Simulation summary

cubic cadmium monosulfide (F-43m, cubic), -0.5% biaxial strain in the (001) plane by PET-OMat-S (machine-learned potential) -> energy relative to the unstrained cell 0.224 meV/atom, mean in-plane stress, positive in tension -0.267 GPa
Al3PAs2 (I-4m2, tetragonal), +0.75% uniaxial strain along [100] by GGA-PBEsol -> energy relative to the unstrained cell 0.400 meV/atom, uniaxial stress, positive in tension 0.810 GPa
HfV3O8 (Pmmm, orthorhombic), +1.5% biaxial strain in the (001) plane by MACE-MPA-0 (machine-learned potential) -> energy relative to the unstrained cell 7.447 meV/atom, mean in-plane stress, positive in tension 7.024 GPa
m-zirconium(IV) oxide, +0.75% biaxial strain in the (001) plane by rigid-ion Morse (force field) -> energy relative to the unstrained cell 2.209 meV/atom, mean in-plane stress, positive in tension 3.992 GPa
YIn2N3 (Immm, orthorhombic), +1.6% biaxial strain in the (001) plane, other dimensions held by PET-OMat-S (machine-learned potential) -> energy relative to the unstrained cell 7.995 meV/atom, mean in-plane stress, positive in tension 5.506 GPa
C11b tungsten silicide, -1.6% biaxial strain in the (001) plane by MACE-MPA-0 (machine-learned potential) -> energy relative to the unstrained cell 14.98 meV/atom, mean in-plane stress, positive in tension -11.40 GPa
SnSe2O6 (Pa-3, cubic), -0.75% uniaxial strain along [001] by GGA-PBEsol -> energy relative to the unstrained cell 0.085 meV/atom, uniaxial stress, positive in tension -0.182 GPa
LuFeCrO4 (R3m), +3.6% uniaxial strain along [0001] by CHGNet 0.3.0 (machine-learned potential) -> energy relative to the unstrained cell 6.646 meV/atom, uniaxial stress, positive in tension 4.515 GPa